[rev-vdW-DF2] V(C5H5)2 in the solid state, molecular solid, P21/c, 2 f.u. per primitive cell: mean distance between bonded vanadium and carbon atoms = 2.262 angstrom, shortest intermolecular d(C···H) = 2.73 angstrom, shortest intermolecular carbon–carbon contact distance = 3.54 angstrom, shortest intermolecular hydrogen–hydrogen contact distance = 2.44 angstrom, shortest intermolecular d(V···C) = 4.33 angstrom